In2Te2Se (No. 9) | HSE06 hybrid DFT | computed E_g^dir: 1.69 eV | computed band gap in the presence of spin-orbit coupling: 1.49 eV
Li7Ta5O16 (No. 1), spin polarisation off | r2SCAN+U | computed E_g^dir: 2.42 eV